At the r2SCAN+rVV10 level, initially bare hexagonal La2O3(0001), after replacing 0.8 O per nm² by 2 Br each (1.20 nm² cell) shows an initial-state mean Bader charge of the surface lanthanum atoms that go on to bond 1 added Br of 2.09 e, a mean net atomic charge (Bader) after modification, surface La with 1 added Br neighbours of 2.07 e, an initial mean bond distance to back-bonded O neighbours, intact bonds, for surface La that takes up 1 added Br of 2.551 Å and an avg. La-O back bond length, modified surface, intact bonds, surface La with 1 added Br of 2.524 Å.

According to r2SCAN+rVV10, O-covered Ir(111) at a coverage of 5.2 O atoms/nm², starting from the clean surface (0.76 nm² supercell) has an initial-state mean Bader charge of the surface iridium atoms that go on to bond 1 added O of -0.07 e, a mean net atomic charge (Bader) after modification, surface Ir with 1 added O neighbours of 0.24 e, an initial mean bond distance to back-bonded Ir neighbors, intact bonds, for surface Ir that takes up 1 added O of 2.699 Å and a mean interatomic distance along intact Ir–Ir back bonds in the modified surface, for surface Ir binding 1 added O of 2.712 Å.

According to r2SCAN+rVV10, the originally adsorbate-free (001) facet of anatase TiO2 after an uptake of 10.9 HCl per nm² (1.28 nm² supercell) (remark: a rebuilt layer, which a real surface needn't reach; the starting surface has a lower form) has a mean Bader charge before the modification, lifted surface O bonded to 2 H of the added atoms of -1.10 e, a final mean Bader charge on lifted surface O with 2 bonds to added H of -1.25 e, a mean d(O–Ti) of intact back bonds before modification (lifted surface O bearing 2 added H) of 1.968 Å and a final mean length of the O–Ti back bonds that survive modification, for surface O lifted and bonded to 2 added H of 2.145 Å.

At the r2SCAN+rVV10 level, CoSi2(111) with Si–Co–Si trilayer termination and 12.8 S atoms nm⁻² adsorbed on the initially clean surface (1.10 nm² supercell) (remark: a rebuilt layer, which a real surface needn't reach) shows an initial-state mean Bader charge of the surface silicon atoms that go on to bond 1 added S of 0.41 e, a mean net atomic charge (Bader) after modification, surface Si with 1 added S neighbours of 0.89 e, an initial mean bond distance to back-bonded Co neighbours, intact bonds, for surface Si that takes up 1 added S of 2.264 Å and an avg. Si-Co back bond length, modified surface, intact bonds, surface Si with 1 added S of 2.263 Å.